ωB97M-V/SMD//B3LYP-D4 with 12 explicit outer waters run on hydrated C5H7NO4²⁻ ion in solution, singlet; ligand, in any protonation state: L-glutamate finished: mean total intrinsic atomic orbital (IAO) charge of the outer-shell waters = -0.72 e
ωB97M-V/SMD//B3LYP-D4 with 12 explicit outer waters run on [Zr(OH)6]2- in aqueous media, singlet octahedral complex finished: mean total intrinsic atomic orbital (IAO) charge of the outer-shell waters = -0.78 e
ωB97M-V/SMD//B3LYP-D4 with 12 explicit outer waters run on C2H5N4⁺ cation in water, singlet, protonated at ring N ×2; ligand, in any protonation state: 3-amino-1,2,4-triazole finished: mean total intrinsic atomic orbital (IAO) charge of the outer-shell waters = 0.19 e
ωB97M-V/SMD//B3LYP-D4 with 12 explicit outer waters run on [AsO3(OH)]2- in aqueous media, tetrahedral, S = 0 finished: mean total intrinsic atomic orbital (IAO) charge of the outer-shell waters = -0.63 e
ωB97M-V/SMD//B3LYP-D4 with 12 explicit outer waters run on Ga(OH)(H2O)5²⁺ (aq), singlet octahedral complex (remark: a structure keeps a stray imaginary mode) finished: mean total intrinsic atomic orbital (IAO) charge of the outer-shell waters = 0.63 e
ωB97M-V/SMD//B3LYP-D4 with 12 explicit outer waters run on singly charged C6H4NO2 anion in the aqueous phase, singlet; ligand, in any protonation state: picolinate finished: mean total intrinsic atomic orbital (IAO) charge of the outer-shell waters = -0.38 e
ωB97M-V/SMD//B3LYP-D4 with 12 explicit outer waters run on singly charged C6H5O3 anion in the aqueous phase, singlet; ligand, in any protonation state: maltolate finished: mean total intrinsic atomic orbital (IAO) charge of the outer-shell waters = -0.41 e
ωB97M-V/SMD//B3LYP-D4 with 12 explicit outer waters run on hydrated SO3²⁻ ion in solution, singlet; ligand, in any protonation state: sulfite finished: mean total intrinsic atomic orbital (IAO) charge of the outer-shell waters = -0.71 e
ωB97M-V/SMD//B3LYP-D4 with 12 explicit outer waters run on aqueous [Ir(OH)2(H2O)4]⁺ ion, singlet octahedral complex finished: mean total intrinsic atomic orbital (IAO) charge of the outer-shell waters = 0.22 e
ωB97M-V/SMD//B3LYP-D4 with 12 explicit outer waters run on [MoO(OH)5]2- in aqueous media, octahedral coordination, spin doublet finished: mean total intrinsic atomic orbital (IAO) charge of the outer-shell waters = -0.71 e
ωB97M-V/SMD//B3LYP-D4 with 12 explicit outer waters run on Mo(OH)(H2O)5²⁺ (aq), octahedral quartet, three unpaired electrons finished: mean total intrinsic atomic orbital (IAO) charge of the outer-shell waters = 0.60 e
ωB97M-V/SMD//B3LYP-D4 with 12 explicit outer waters run on aqueous [Sn(OH)(H2O)5]³⁺, octahedral, singlet finished: mean total intrinsic atomic orbital (IAO) charge of the outer-shell waters = 1.08 e
ωB97M-V/SMD//B3LYP-D4 with 12 explicit outer waters run on V(OH)(H2O)5²⁺ (aq), octahedrally coordinated, triplet spin state finished: mean total intrinsic atomic orbital (IAO) charge of the outer-shell waters = 0.67 e
ωB97M-V/SMD//B3LYP-D4 with 12 explicit outer waters run on water-solvated [Cu(OH)3(H2O)] complex, square planar, S = 0 finished: mean total intrinsic atomic orbital (IAO) charge of the outer-shell waters = 0.00 e
ωB97M-V/SMD//B3LYP-D4 with 12 explicit outer waters run on singly charged C7H4NO4 anion in the aqueous phase, singlet, protonated at ring N; ligand, in any protonation state: dipicolinate finished: mean total intrinsic atomic orbital (IAO) charge of the outer-shell waters = -0.40 e
ωB97M-V/SMD//B3LYP-D4 with 12 explicit outer waters run on aqueous [Ge(OH)3]⁻, trigonal pyramidal, singlet finished: mean total intrinsic atomic orbital (IAO) charge of the outer-shell waters = -0.34 e
ωB97M-V/SMD//B3LYP-D4 with 12 explicit outer waters run on aqueous [W(OH)4(H2O)2], octahedral, triplet finished: mean total intrinsic atomic orbital (IAO) charge of the outer-shell waters = -0.03 e
ωB97M-V/SMD//B3LYP-D4 with 12 explicit outer waters run on aqueous [In(OH)3(H2O)3], octahedral, singlet finished: mean total intrinsic atomic orbital (IAO) charge of the outer-shell waters = -0.08 e
ωB97M-V/SMD//B3LYP-D4 with 12 explicit outer waters run on Fe(OH)(H2O)5²⁺ (aq), geometry: octahedral, multiplicity: 6 finished: mean total intrinsic atomic orbital (IAO) charge of the outer-shell waters = 0.64 e
ωB97M-V/SMD//B3LYP-D4 with 12 explicit outer waters run on singly charged HO2 anion in the aqueous phase, singlet, protonated at O; ligand, in any protonation state: peroxide finished: mean total intrinsic atomic orbital (IAO) charge of the outer-shell waters = -0.39 e
ωB97M-V/SMD//B3LYP-D4 with 12 explicit outer waters run on water-solvated [Y(OH)3(H2O)4] complex, capped octahedral, singlet finished: mean total intrinsic atomic orbital (IAO) charge of the outer-shell waters = -0.20 e
ωB97M-V/SMD//B3LYP-D4 with 12 explicit outer waters run on aqueous-phase C7H6O2, singlet, protonated at carboxyl O; ligand, in any protonation state: benzoate finished: mean total intrinsic atomic orbital (IAO) charge of the outer-shell waters = 0.05 e
ωB97M-V/SMD//B3LYP-D4 with 12 explicit outer waters run on [VO3(OH)]2- in aqueous media, tetrahedral, S = 0 finished: mean total intrinsic atomic orbital (IAO) charge of the outer-shell waters = -0.56 e